First-principles data

At the r²SCAN+rVV10 level, a surface O atom (bonded to 3 Zn, and to Zn of the adsorbate; 0.1 Å below the adsorbate-free surface's top heavy atom) beside the adsorbed product of the step O-ZnEt* + O3 → O-Zn(OOOEt)* (earlier: ZnEt2 binds at O-H and loses Et as C2H6) on hydroxylated wurtzite ZnO(0001) surface with 5.6 OH per nm² in bridge sites (coverage 0.92 × 10¹⁴ cm⁻²) (remark: the slab has an unscreened polarization field; the product may have lower forms) shows a smallest bond length d(O–Zn) of 2.03 Å, a longest O–Zn bond of 2.17 Å and an O–Zn(ads) bond length of 1.83 Å.